Calculated properties

With PBEsol, we obtain for cubic tantalum(IV) carbide (+3% strain along [111], no Poisson relaxation) an electronic DOS in a window of about ±0.2 eV centered on the Fermi energy of 0.320 states/eV per atom, a mean magnitude of the group velocity on the Fermi surface of 9.304 10⁵ m/s, an elastic strain energy of 16.64 meV atom⁻¹ and a σ_uniaxial (tensile > 0) of 16.21 GPa.
With r²SCAN, we obtain for Ta2VSi6 (C222, no. 21) an electronic DOS in a window of about ±0.2 eV centered on the Fermi energy of 0.360 states/eV per atom.